crystal & symmetry & case & theory & remark & result \\
\hline
Ga$_{6}$N$_{3}$P$_{2}$As & C222, no. 21 & Si atom occupying a P lattice site, 1/4 substitution & RS-DDH & doubtful: the moment doesn't fit the electron count, so bands are partly filled on this k-mesh & calculated widest gap near the Fermi level 0.325 eV; calculated gap between filled and empty levels 0.000 eV; net spin moment of the cell 0.750 μB; largest spin moment on one atom 0.143 μB \\
ordered GeS$_{0.25}$Se$_{0.75}$ & - & two-dimensional (2D) nanosheet & HSE06 hybrid DFT & - & calculated widest gap near the Fermi level 1.389 eV; calculated gap between filled and empty levels 1.389 eV \\